Computed values

Q: What does LDA on rescaled PBEsol geometries give for a kink in the close-packed ledges of alternating A and B character on the (0001) surface plane of Co (P63/mmc, #194) (non-reconstructed (-1 3 -2 18) vicinal slab, 6.1 Å kink separation, 7.7 Å terrace width, mean value for step types A and B) (remark: the same calculation in r2SCAN+rVV10 missed its lab check)?
A: The kink energy is 231 meV, the average thermal kink spacing estimated at 25 °C for non-interacting kinks is 990 nm, the average thermal kink spacing estimated at 200 °C for non-interacting kinks is 36 nm and the average thermal kink spacing estimated at 400 °C for non-interacting kinks is 6.9 nm.

Task: estimate the LDA on rescaled PBEsol geometries result for a kink in the [1-11]-oriented step on the (110) surface of Ta (Im-3m, #229) (unreconstructed, from vicinal (17 14 -5) and (15 10 -3) surfaces, kink spacings 12.3 and 10.4 Å, terrace widths 9.6 and 9.1 Å, averaged over the two kink types) (remark: the same calculation in r2SCAN+rVV10 missed its lab check; not converged with the slab's thickness or the k-mesh).
Answer: kink energy 171 meV, average thermal kink spacing estimated at 25 °C for non-interacting kinks 110 nm, average thermal kink spacing estimated at 200 °C for non-interacting kinks 9.7 nm and average thermal kink spacing estimated at 400 °C for non-interacting kinks 3.0 nm